First-principles data

compound, case, theory, remark, bond cleavage energy at 0 K [eV]
Ga(OH2) + H channel of gas-phase GaH(OH2) dissociation, -, ωB97M-V//ωB97X-D3(BJ), not checked against measurements, 2.87
gas-phase dissociation FeCpMe(CO) → FeMe(CO) + Cp, -, PBE0-D3(BJ)//ωB97X-D3(BJ), not checked against measurements, 2.84
the gas-phase dissociation NbCl5(NH3) → NbCl4(NH3) + Cl, -, B2GP-PLYP-D3(BJ)//ωB97X-D3(BJ), not checked against measurements, 3.09
PO + F channel of gas-phase POF dissociation, -, r2SCAN-D4//ωB97X-D3(BJ), not checked against measurements, 5.57
RuOI + O channel of gas-phase RuO2I dissociation, -, B2GP-PLYP-D3(BJ)//ωB97X-D3(BJ), not checked against measurements; a ground state's spin is unsure, 5.52
SiFBrI + H channel of gas-phase SiHFBrI dissociation, -, r2SCAN-D4//ωB97X-D3(BJ), not checked against measurements, 3.59
gas-phase dissociation ZnMe(GeH3) → ZnMe + GeH3, -, PBE0-D3(BJ)//ωB97X-D3(BJ), not checked against measurements, 2.85
MoCl + O channel of gas-phase MoOCl dissociation, -, B2GP-PLYP-D3(BJ)//ωB97X-D3(BJ), not checked against measurements, 6.40
the gas-phase dissociation InFCl2 → InCl2 + F, -, B2GP-PLYP-D3(BJ)//ωB97X-D3(BJ), not checked against measurements, 4.41
CrF3 + F channel of gas-phase CrF4 dissociation, -, CCSD(T)//ωB97X-D3(BJ), not checked against measurements; some of this molecule's thresholds have a large triples correction, 3.79
gas-phase dissociation PdH(acac) → PdH + acac, acac: acetylacetonato, B2GP-PLYP-D3(BJ)//ωB97X-D3(BJ), not checked against measurements, 2.71
SnCl2(OH) + Cl channel of gas-phase SnCl3(OH) dissociation, -, ωB97M-V//ωB97X-D3(BJ), not checked against measurements, 3.60
gas-phase dissociation ZnMe(SiH3) → Zn(SiH3) + CH3, -, CCSD(T)//ωB97X-D3(BJ), not checked against measurements, 3.12
gas-phase dissociation SeMe(CF3) → SeMe + CF3, -, ωB97M-V//ωB97X-D3(BJ), not checked against measurements, 2.78
gas-phase dissociation AlMe(OSiH3) → AlMe + SiH3O, -, CCSD(T)//ωB97X-D3(BJ), not checked against measurements, 4.29
MoO + O channel of gas-phase MoO2 dissociation, -, PBE0-D3(BJ)//ωB97X-D3(BJ), not checked against measurements, 6.16
P(OH) + H channel of gas-phase PH(OH) dissociation, -, CCSD(T)//ωB97X-D3(BJ), not checked against measurements, 3.09
SiH2ClSiH2 + H channel of gas-phase Si2H5Cl dissociation, parent molecule: chlorodisilane, PBE0-D3(BJ)//ωB97X-D3(BJ), not checked against measurements, 3.57
the gas-phase dissociation Ru(CO)(PMe3) → Ru(CO) + PMe3, -, ωB97M-V//ωB97X-D3(BJ), not checked against measurements; a ground state's spin is unsure, 1.57
MoO2 + Br channel of gas-phase MoO2Br dissociation, -, ωB97M-V//ωB97X-D3(BJ), not checked against measurements, 3.82
the gas-phase dissociation IrHCl2 → IrHCl + Cl, -, PBE0-D3(BJ)//ωB97X-D3(BJ), not checked against measurements, 3.86
gas-phase dissociation CuCl(thf) → CuCl + THF, thf: tetrahydrofuran, ωB97M-V//ωB97X-D3(BJ), not checked against measurements, 1.39
loss of H2O from SiH2(OH2) to give SiH2 in the gas phase, -, B2GP-PLYP-D3(BJ)//ωB97X-D3(BJ), not checked against measurements, 0.55
gas-phase dissociation ZrCl3(Me-amd) → ZrCl2(Me-amd) + Cl, "Me-amd: N,N'-dimethylacetamidinato", ωB97M-V//ωB97X-D3(BJ), not checked against measurements, 4.74